DFT results

DFT-LDA gives rhombohedral BiAlO3 in R3c (+2.25% shear strain between [1-100] and [11-20]) an energy relative to the unstrained structure of 1.700 meV/atom and a shear component of the stress tensor of 2.237 GPa.
DFT (PBEsol) predicts that ordered SnS0.25Te0.75 in R-3m (uniaxial strain ε = -1% along [11-20]) has an energy relative to the unstrained structure of 0.492 meV/atom and a σ (uniaxial, tension positive) of -0.532 GPa.
DFT (PBEsol) predicts that elpasolite Cs2AgBiCl6 (ε_biax = -2.4% in the (001) plane) has an energy relative to the unstrained structure of 6.635 meV/atom and a direction-averaged in-plane stress σip (positive for tension) of -1.579 GPa.
PET-MAD-S 1.6 (machine-learned potential) gives chalcopyrite ZnGeP2 (strained +3.38% in shear between [100] and [001]) an energy relative to the unstrained structure of 4.259 meV/atom and a shear component of the stress tensor of 2.050 GPa.
r2SCAN meta-GGA predicts that Cd3Zn2Se2Te3 in Imm2 (ε_biax = -2% in the (010) plane) has an energy relative to the unstrained structure of 5.964 meV/atom and a direction-averaged in-plane stress σip (positive for tension) of -1.605 GPa.
r2SCAN meta-GGA predicts that SrAgSCl in P4/nmm (uniaxial strain ε = +1.2% along [001]) has an energy relative to the unstrained structure of 0.421 meV/atom and a σ (uniaxial, tension positive) of 0.491 GPa.
N12 predicts that In3Ga2As5 in R3m (+3% biaxial strain in the (0001) plane, other dimensions held) has an energy relative to the unstrained structure of 18.28 meV/atom and a direction-averaged in-plane stress σip (positive for tension) of 3.648 GPa.
PET-OMAD-S (machine-learned potential) predicts that ZnSnSb2 in I-42d (+2.4% biaxial strain in the (001) plane) has an energy relative to the unstrained structure of 6.141 meV/atom and a direction-averaged in-plane stress σip (positive for tension) of 1.317 GPa.
DFT (PBEsol) predicts that HfMoSi2C4 in P3m1 (-1% biaxial strain in the (0001) plane) has an energy relative to the unstrained structure of 3.069 meV/atom and a direction-averaged in-plane stress σip (positive for tension) of -3.968 GPa.
DFT (PBEsol) predicts that Sr2AlNbO6 in Fm-3m (+1% biaxial strain in the (001) plane) has an energy relative to the unstrained structure of 2.271 meV/atom and a direction-averaged in-plane stress σip (positive for tension) of 3.321 GPa.
rigid-ion Morse (force field) predicts that BaAl2O4 in P6322 (uniaxial strain ε = -0.75% along [1-100]) has an energy relative to the unstrained structure of 0.184 meV/atom and a σ (uniaxial, tension positive) of -0.539 GPa.
PBEsol+U predicts that cubic Cu3N (ε_biax = +0.8% in the (110) plane) has an energy relative to the unstrained structure of 0.858 meV/atom and a direction-averaged in-plane stress σip (positive for tension) of 1.236 GPa.
SevenNet-l3i5 (machine-learned potential) predicts that CsAuF6 in R-3 (ε_biax = -1% in the (10-10) plane) has an energy relative to the unstrained structure of 0.306 meV/atom and a direction-averaged in-plane stress σip (positive for tension) of -0.250 GPa.
MS1 gives Si in Ia-3 (ε_biax = +1% in the (111) plane) an energy relative to the unstrained structure of 2.444 meV/atom and a direction-averaged in-plane stress σip (positive for tension) of 2.135 GPa.
PBEsol+D3(BJ) predicts that MgSiO3 post-perovskite (strained +1.12% in shear between [010] and [100]) has an energy relative to the unstrained structure of 0.337 meV/atom and a shear component of the stress tensor of 1.195 GPa.
SevenNet-0 (machine-learned potential) predicts that Ta2O5 in C2/m ((100) in-plane biaxial strain of +2%, no out-of-plane cell relaxation) (remark: doubtful: it relaxed to a cell whose proportions differ from the given one's by over 8%) has an energy relative to the unstrained structure of 7.845 meV/atom and a direction-averaged in-plane stress σip (positive for tension) of 3.304 GPa.
r2SCAN meta-GGA gives In5AlAs6 in P3m1 (-1.5% uniaxial strain along [1-100]) an energy relative to the unstrained structure of 1.599 meV/atom and a σ (uniaxial, tension positive) of -1.234 GPa.
PET-OMat-S+D3(BJ) (machine-learned potential) gives ordered Cd0.6Mg0.4Se in R3m (strained +2.4% in shear between [1-100] and [11-20]) an energy relative to the unstrained structure of 0.852 meV/atom and a shear component of the stress tensor of 0.406 GPa.
PET-MAD-S 1.6+D3(BJ) (machine-learned potential) predicts that ordered GaTe0.125Se0.875 in P3m1 (uniaxial strain ε = -0.75% along [11-20]) has an energy relative to the unstrained structure of 0.375 meV/atom and a σ (uniaxial, tension positive) of -0.659 GPa.
GFN1-xTB (tight binding) gives zinc-blende GaN in F-43m (strained +1.2% in shear between [110] and [001]) an energy relative to the unstrained structure of 0.409 meV/atom and a shear component of the stress tensor of 0.827 GPa.
r2SCAN meta-GGA predicts that TiPtSi in F-43m (ε_biax = +3% in the (110) plane) has an energy relative to the unstrained structure of 27.43 meV/atom and a direction-averaged in-plane stress σip (positive for tension) of 8.447 GPa.
SOGGA predicts that GaAl2BN4 in I-4 (-3% biaxial strain in the (001) plane, other dimensions held) has an energy relative to the unstrained structure of 29.67 meV/atom and a direction-averaged in-plane stress σip (positive for tension) of -17.82 GPa.
PET-OMAD-S (machine-learned potential) gives PbSnSe2 in P4/mmm (ε_biax = -0.8% in the (001) plane) an energy relative to the unstrained structure of 1.492 meV/atom and a direction-averaged in-plane stress σip (positive for tension) of -1.117 GPa.
DFT (PBEsol) predicts that Sc2AlN3 in P-3m1 (+2.4% biaxial strain in the (0001) plane) has an energy relative to the unstrained structure of 18.58 meV/atom and a direction-averaged in-plane stress σip (positive for tension) of 11.78 GPa.
SevenNet-l3i5 (machine-learned potential) gives CaMnSi2O6 in R-3 (-2% uniaxial strain along [11-20]) an energy relative to the unstrained structure of 1.773 meV/atom and a σ (uniaxial, tension positive) of -2.120 GPa.
DFT (PBEsol) gives Si2N2O in Cmc21 (+4.5% biaxial strain in the (001) plane, other dimensions held) an energy relative to the unstrained structure of 57.51 meV/atom and a direction-averaged in-plane stress σip (positive for tension) of 16.85 GPa.
r2SCAN meta-GGA predicts that Ca2SF2 in P-3m1 (strained +4.5% in shear between [0001] and [1-100]) has an energy relative to the unstrained structure of 5.538 meV/atom and a shear component of the stress tensor of 2.267 GPa.
MACE-MPA-0 (machine-learned potential) gives full-Heusler ZrRu2Sn (ε_biax = +1% in the (001) plane) an energy relative to the unstrained structure of 3.055 meV/atom and a direction-averaged in-plane stress σip (positive for tension) of 2.936 GPa.
EAM (force field) predicts that TiPt4Al in Cmmm (ε_biax = +2% in the (001) plane) (remark: doubtful: it relaxed to a cell whose proportions differ from the given one's by over 8%) has an energy relative to the unstrained structure of 5.309 meV/atom and a direction-averaged in-plane stress σip (positive for tension) of 2.554 GPa.
r2SCAN+D3(BJ) predicts that ceria (CeO2) in Fm-3m (strained +3% in shear between [001] and [110]) has an energy relative to the unstrained structure of 2.150 meV/atom and a shear component of the stress tensor of 1.731 GPa.
r2SCAN meta-GGA predicts that AlB2P2As in I-4m2 (ε_biax = +3% in the (100) plane) has an energy relative to the unstrained structure of 25.19 meV/atom and a direction-averaged in-plane stress σip (positive for tension) of 8.555 GPa.
DFT-LDA gives Pb5CdS5Se in P3m1 (uniaxial strain ε = +1% along [0001]) an energy relative to the unstrained structure of 0.450 meV/atom and a σ (uniaxial, tension positive) of 0.605 GPa.